Calculated properties

When Fe4Rh5Zn (110) (P4/mmm) (6.3 Å thick) is calculated with r2SCAN, the mean distance to the nearest neighbour is 2.537 Å, the distance between the film's outermost nuclei is 4.436 Å and the shortest distance between two atoms is 2.490 Å. We ran r2SCAN on LaScNi2Ga2 (10-10) (P-3m1) (11.0 Å thick) and found that its mean distance to the nearest neighbour is 2.568 Å, its distance between the film's outermost nuclei is 9.868 Å and its shortest distance between two atoms is 2.324 Å. We ran r2SCAN on the (100) surface of BaCaZn (I4mm) (13.5 Å film) and found that its mean distance to the nearest neighbour is 3.212 Å, its distance between the film's outermost nuclei is 11.84 Å and its shortest distance between two atoms is 2.993 Å. We ran HSE06 on T-yttrium orthoniobate (001) (10.9 Å thick) and found that its mean distance to the nearest neighbour is 1.922 Å, its distance between the film's outermost nuclei is 10.06 Å and its shortest distance between two atoms is 1.817 Å. We ran HSE06 on In3GaPAs3 (010) (Cm) (4.2 Å thick) and found that its mean distance to the nearest neighbour is 2.464 Å, its distance between the film's outermost nuclei is 2.990 Å and its shortest distance between two atoms is 2.339 Å. We ran r2SCAN on Tl2RuCl2Br4 (001) (C2/m) (11.6 Å thick) and found that its mean distance to the nearest neighbour is 2.620 Å, its distance between the film's outermost nuclei is 9.199 Å and its shortest distance between two atoms is 2.277 Å. When PdNiSn4 (010) (P21/c) (7.0 Å thick) is calculated with r2SCAN, the mean distance to the nearest neighbour is 2.535 Å, the distance between the film's outermost nuclei is 5.473 Å and the shortest distance between two atoms is 2.436 Å. When ScZrZn2 (010) (Cmcm) (9.3 Å thick) is calculated with r2SCAN, the mean distance to the nearest neighbour is 2.829 Å, the distance between the film's outermost nuclei is 7.341 Å and the shortest distance between two atoms is 2.797 Å. When LaHfAu2Ga2 (11-20) (P-6m2) (6.7 Å thick) is calculated with r2SCAN, the mean distance to the nearest neighbour is 2.744 Å, the distance between the film's outermost nuclei is 4.858 Å and the shortest distance between two atoms is 2.595 Å. When the (10-10) surface of Ti3Al (P63/mmc) (14.8 Å film) is calculated with r2SCAN, the mean distance to the nearest neighbour is 2.775 Å, the distance between the film's outermost nuclei is 13.06 Å and the shortest distance between two atoms is 2.716 Å. We ran PBEsol on CoGa3 (100) (P42/mnm) (6.2 Å thick) and found that its mean distance to the nearest neighbour is 2.366 Å, its distance between the film's outermost nuclei is 4.558 Å and its shortest distance between two atoms is 2.252 Å. We ran HSE06 on the (010) surface of Cd3HgSeTe3 (Cm) (6.8 Å film) and found that its mean distance to the nearest neighbour is 2.711 Å, its distance between the film's outermost nuclei is 5.012 Å and its shortest distance between two atoms is 2.598 Å. When BaPt4Al4 (001) (I4/m) (9.2 Å thick) is calculated with r2SCAN, the mean distance to the nearest neighbour is 2.543 Å, the distance between the film's outermost nuclei is 6.973 Å and the shortest distance between two atoms is 2.412 Å. We ran r2SCAN on Ti2Bi (100) (I4/mmm) (10.2 Å thick) and found that its mean distance to the nearest neighbour is 2.840 Å, its distance between the film's outermost nuclei is 8.496 Å and its shortest distance between two atoms is 2.772 Å. We ran r2SCAN on YFe6Si6 (10-11) (P6/mmm) (3.7 Å thick) and found that its mean distance to the nearest neighbour is 2.444 Å, its distance between the film's outermost nuclei is 2.493 Å and its shortest distance between two atoms is 2.397 Å. When Sr2MgZnBi4 (100) (I-4m2) (6.8 Å thick) is calculated with r2SCAN, the mean distance to the nearest neighbour is 3.057 Å, the distance between the film's outermost nuclei is 5.308 Å and the shortest distance between two atoms is 2.706 Å. We ran r2SCAN on SrAl2As2 (11-20) (P63/mmc) (4.0 Å thick) and found that its mean distance to the nearest neighbour is 2.516 Å, its distance between the film's outermost nuclei is 2.239 Å and its shortest distance between two atoms is 2.390 Å. When iridium monoboride (100) (Cmcm) (10.1 Å thick) is calculated with r2SCAN, the mean distance to the nearest neighbour is 2.076 Å, the distance between the film's outermost nuclei is 7.852 Å and the shortest distance between two atoms is 2.053 Å. When Cu8P (100) (I4/mmm) (7.6 Å thick) is calculated with r2SCAN, the mean distance to the nearest neighbour is 2.403 Å, the distance between the film's outermost nuclei is 6.176 Å and the shortest distance between two atoms is 2.282 Å. We ran r2SCAN on V2RhC (11-20) (R3m) (7.1 Å thick) and found that its mean distance to the nearest neighbour is 2.095 Å, its distance between the film's outermost nuclei is 5.872 Å and its shortest distance between two atoms is 1.942 Å. We ran r2SCAN on the (010) surface of La4RuIr (Cmmm) (14.2 Å film) and found that its mean distance to the nearest neighbour is 2.814 Å, its distance between the film's outermost nuclei is 13.17 Å and its shortest distance between two atoms is 2.720 Å. We ran r2SCAN on BaAg2 (11-20) (P6/mmm) (9.6 Å thick) and found that its mean distance to the nearest neighbour is 3.005 Å, its distance between the film's outermost nuclei is 7.208 Å and its shortest distance between two atoms is 2.774 Å. We ran r2SCAN on BaAu2InSn (100) (I-4m2) (4.6 Å thick) and found that its mean distance to the nearest neighbour is 2.874 Å, its distance between the film's outermost nuclei is 3.004 Å and its shortest distance between two atoms is 2.749 Å. When Hf2Ti3CN4 (110) (I4mm) (6.5 Å thick) is calculated with r2SCAN, the mean distance to the nearest neighbour is 2.103 Å, the distance between the film's outermost nuclei is 4.584 Å and the shortest distance between two atoms is 1.980 Å. We ran r2SCAN on In2TeS4 (100) (I4/m) (7.3 Å thick) and found that its mean distance to the nearest neighbour is 2.441 Å, its distance between the film's outermost nuclei is 6.569 Å and its shortest distance between two atoms is 2.409 Å. When L10 VRh (110) (15.3 Å thick) is calculated with r2SCAN, the mean distance to the nearest neighbour is 2.587 Å, the distance between the film's outermost nuclei is 13.44 Å and the shortest distance between two atoms is 2.477 Å. We ran r²SCAN+D3(BJ) on a 2D slab of lanthanum(III) iodide (Cmcm) (2 monolayers) and found that its mean distance to the nearest neighbour is 3.249 Å, its height between the outermost atoms is 11.92 Å and its mean spacing of the layers is 7.092 Å. We ran r2SCAN on BaCoSi (100) (P4/nmm) (9.7 Å thick) and found that its mean distance to the nearest neighbour is 2.517 Å, its distance between the film's outermost nuclei is 8.764 Å and its shortest distance between two atoms is 2.188 Å. When a (110)-cut slab of Pd8Cu (t_film ≈ 12 Å, surface ∥ parent {100}_cubic, outermost Pd → Au) is calculated with PBEsol, the mean distance to the nearest neighbour is 2.702 Å, the height between the outermost atoms is 9.825 Å and the distance from a replaced site to the nearest atom of the rest of the film is 2.754 Å. We ran PBEsol on a (010)-cut slab of SrAg2In5 (approximately 12 Å thick, indexed in the ordered unit cell, with Ga on the outermost In sites) and found that its mean distance to the nearest neighbour is 2.826 Å, its height between the outermost atoms is 10.76 Å and its distance from a replaced site to the nearest atom of the rest of the film is 2.652 Å. We ran PBEsol on Ir3CoSi2 (110) (Pmc21) (3.5 Å thick) and found that its mean distance to the nearest neighbour is 2.338 Å, its distance between the film's outermost nuclei is 2.356 Å and its shortest distance between two atoms is 2.292 Å. We ran PBEsol on a (001)-cut slab of LaAlGe2 (approximately 7 Å thick, indexed in the ordered unit cell, with Co on the outermost Al sites) and found that its mean distance to the nearest neighbour is 2.545 Å, its height between the outermost atoms is 4.696 Å and its distance from a replaced site to the nearest atom of the rest of the film is 2.260 Å.